Computed values

The (011) surface of Cu2Si (Immm) (ending in Cu over Si) was studied in r²SCAN, where its tensile surface stress averaged over directions equals 0.2 N/m. The (101) surface of FeB (I41/amd) (ending in Fe over B and Fe) was studied in r²SCAN, where its tensile surface stress averaged over directions equals 1.9 N/m. the (10-1) As2 Ta1 surface (C2/m, monoclinic) (As termination above As and Ta) was studied in r²SCAN, where its tensile surface stress averaged over directions equals 2.2 N/m. the (111) In5 Th3 surface (Cmcm, orthorhombic) (In termination above In and Th) was studied in r²SCAN, where its tensile surface stress averaged over directions equals 1.3 N/m. the (010) Co1 Nd2 O14 S2 Te2 surface (P-1, triclinic) (O termination above O and O) was studied in r2SCAN+U (remark: 4f levels left out), where its tensile surface stress averaged over directions equals 0.3 N/m. the (0001) As2 Y1 Zr1 surface (R-3m, rhombohedral) (a half layer of Y termination above As) was studied in r²SCAN, where its tensile surface stress averaged over directions equals 0.6 N/m. The (010) surface of Pb3Bi2S6 (C2/m) (ending in Pb3Bi2S6 over Pb3Bi2S6) was studied in r2SCAN+rVV10, where its tensile surface stress averaged over directions equals 0.2 N/m. Within r²SCAN, the (110) surface of Ca5AuZn2 (I4/mcm) (ending in half a plane of Ca2Au2 over 2 Ca) is found to have a tensile surface stress averaged over directions of 0.5 N/m. Within r2SCAN+U, the (110) Ge2 Mo1 O6 surface (C2/c, monoclinic) (Ge termination above 3 O) is found to have a tensile surface stress averaged over directions of 0.7 N/m. the (001) Ge5 La1 surface (Immm, orthorhombic) (a half layer of LaGe termination above 2 Ge) was studied in r²SCAN, where its tensile surface stress averaged over directions equals 0.1 N/m. the (100) Ca1 In1 Pt1 surface (Pnma, orthorhombic) (Ca termination above In) was studied in r²SCAN, where its tensile surface stress averaged over directions equals 1.1 N/m. Within r²SCAN, the (101) Ge2 La1 Rh2 surface (I4/mmm, tetragonal) (a half layer of La termination above Rh) is found to have a tensile surface stress averaged over directions of 0.4 N/m. Within r²SCAN, the (010) Ga4 Ni1 Tm1 surface (Cmcm, orthorhombic) (a half layer of Ga termination above Ga) is found to have a tensile surface stress averaged over directions of 1.5 N/m. The (100) surface of Mn3Sn2 (Pnma) (ending in Sn over MnSn) was studied in r²SCAN, where its tensile surface stress averaged over directions equals 0.8 N/m. the (103) As2 Ir2 Sr1 surface (I4/mmm, tetragonal) (Ir termination above As) was studied in r²SCAN, where its tensile surface stress averaged over directions equals 0.5 N/m. Within r²SCAN, the (110) Ca3 In1 Mg1 surface (Cmcm, orthorhombic) (Ca termination above Mg, Ca and In) is found to have a tensile surface stress averaged over directions of 0.5 N/m. Within r²SCAN, the (100) B2 Pd5 surface (C2/c, monoclinic) (a half layer of Pd termination above Pd and B) is found to have a tensile surface stress averaged over directions of 1.5 N/m. the (01-12) Ba4 O12 Ru3 Ti1 surface (R-3m, rhombohedral) (BaO termination above BaO<sub>2</sub>) was studied in r²SCAN, where its tensile surface stress averaged over directions equals 0.5 N/m. Within r²SCAN, the (31-1) Ca1 N1 surface (C2/m, monoclinic) (Ca termination above CaN<sub>2</sub>) is found to have a tensile surface stress averaged over directions of 1.2 N/m. the (010) Ca2 Fe3 O8 surface (P-1, triclinic) (O termination above O and Fe) was studied in r2SCAN+U, where its tensile surface stress averaged over directions equals 1.0 N/m. the (10-10) hexagonal Laves phase MoBe<sub>2</sub> surface (a half layer of Be termination above 2 Be and Mo<sub>2</sub>Be) was studied in r²SCAN, where its tensile surface stress averaged over directions equals 2.2 N/m. Within r²SCAN, the (001) surface of B19 TiPt (Pmma) (ending in Ti over Pt) is found to have a tensile surface stress averaged over directions of 1.5 N/m. the (010) Ga2 Pd1 Tb1 surface (Cmcm, orthorhombic) (Tb termination above 2 Ga) was studied in r²SCAN, where its tensile surface stress averaged over directions equals 0.9 N/m. the (103) Au2 Si2 Y1 surface (I4/mmm, tetragonal) (Au termination above Si) was studied in r²SCAN, where its tensile surface stress averaged over directions equals 2.0 N/m.